Calculated properties

an O vacancy near the interface of HfO2/SiO2 on Si(001) (model 2), 3.1 Å into the amorphous HfO2 from interface 3, the second interface of SiO2 with HfO2, at a site bonded to 3 Hf, Fermi level at the VBM of Si, against O2 molecules by r2SCAN meta-GGA (remark: one site in one model; not checked against measurements) -> formation energy (charge 0) 6.15 eV
an O vacancy in amorphous In-Hf-Zn oxide (In:Hf:Zn = 3:1:2), Fermi level at the conduction band minimum, against ½O2 by HISS (remark: a learned potential made the glass; not checked against measurements; some of its traps are shallow in r2SCAN, and may ionise in a larger cell; at some sites another trap is over 1 eV lower) -> standard deviation over sites of the formation energy (charge 0) 0.75 eV
clean (110)-oriented InAs surface, reaction H2Se(g) → SeH* + H* (dissociative adsorption; SeH goes to the In atom and H to the As atom) at two bonded surface atoms (bare In and bare As), cell cross-section 1.57 nm² parallel to the surface by transition-state theory on RPBE//r2SCAN+rVV10 (remark: r2SCAN+rVV10 missed its lab check on barriers) -> log10 of the rate of crossing the barrier in s⁻¹ (from the gas at 1 Torr, per free site, 400 °C) -1.2, log10 of the rate of crossing the barrier in s⁻¹ (from the gas at 1 Torr, per free site, 550 °C) -0.5, log10 of the rate of crossing the barrier in s⁻¹ (from the gas at 1 Torr, per free site, 700 °C) 0.0, log10 of the rate constant of crossing the barrier in s⁻¹ (from the adsorbed state, 400 °C) 7.9, log10 of the rate constant of crossing the barrier in s⁻¹ (from the adsorbed state, 550 °C) 8.8
perovskite-type BaTiO3/BaSnO3 superlattice with (110) interfaces, 3 and 1 cation planes in turn, stress-free, space group Pmm2, pseudocubic axes a ≤ b by DFT-LDA (remark: not checked against measurements) -> mean polar displacement of Ti along a 0.000 Å, mean polar displacement of Ti along b 0.000 Å, mean polar displacement of Ti along c 0.142 Å
zinc-blende InP (F-43m), interstitial Ar, in the lowest form on its migration path by r2SCAN meta-GGA (remark: a rival form or path lies close; this method missed its lab check) -> isotropic principal value of the elastic dipole (positive if it expands the crystal) (charge 0) 11.0 eV
bare Ag(111), etch step CH3F(g) → CH3 (on 2 Ag) + F (on 3 Ag) (CH3F breaking its C-F bond), 1.15 nm² cell by r2SCAN+rVV10 -> F-C distance at the transition state (a bond that the reaction breaks) 2.06 Å, lower bound on the transition state's imaginary frequency 426 cm-1
(100) surface of β-ZrF4 with one ZrF4 unit added, reaction ZrH2* + 2 F* → ZrH2F2(g) at the added Zr atom (originally bonded to 6 F), simulation cell with a 1.54 nm² cross-section parallel to the surface by rev-vdW-DF2//r2SCAN+rVV10 (remark: not checked against measurements) -> desorption energy of the etch product 1.89 eV
homogeneous gas-phase protolytic reaction between B(CH3)3 and N2H4 producing B(CH3)2(NHNH2) and CH4 by ωB97X-D3(BJ) -> reaction entropy at 298 K and 1 bar -22.9 J/(mol K), zero-point contribution to the reaction enthalpy 1.6 kJ/mol
Hf0.5Zr0.5O2:S in the polar Pca21 orthorhombic phase, 1.56% anion-site substitution, fully relaxed, single Hf16Zr16O63S SQS by GGA-PBEsol (remark: not checked against measurements) -> lattice constant a 5.258 Å, lattice constant b 5.053 Å, lattice constant c 5.062 Å
the gas-phase dissociative ionization e⁻ + SiCl(NMe2)2 → SiCl(NMe2)⁺ + NMe2 + 2 e⁻ by CCSD(T)//ωB97X-D3(BJ) (remark: not checked against measurements) -> thermochemical threshold energy at 0 K 10.55 eV
reaction Al(C2H5)2(Cp)* → Al(C2H5)(Cp)* + C2H5* on Al/Cu-terminated η2-CuAl(001) (axes b < c < a) by harmonic transition-state theory on r2SCAN+rVV10//rev-vdW-DF2 (remark: the same calculation in rev-vdW-DF2 missed its lab check on barriers; an adsorbate's ring lies on the surface, and has nearly left its metal) -> log10 of the forward rate constant in s⁻¹ (200 °C) 12.1, log10 of the forward rate constant in s⁻¹ (300 °C) 12.5, log10 of the forward rate constant in s⁻¹ (400 °C) 12.8
magnesium oxide (Fm-3m), defect pair of Na on the Mg site and Ti on the Mg site, charge 0, spin 1/2, about Cs symmetry, nucleus: O with 1 Ti at 2.07 Å and 5 Mg at 2.12 to 2.18 Å, 2.07 Å from the atom with the most spin by DD-PBE0 on HSE06 geometries -> isotropic ¹⁷O hyperfine coupling a 1.80 MHz, axial ¹⁷O hyperfine coupling b (A∥ = a + 2b) 0.36 MHz, quadrupole coupling eQVzz/h of ¹⁷O -0.43 MHz, net spin on the atom (in its Voronoi cell) -0.001 electrons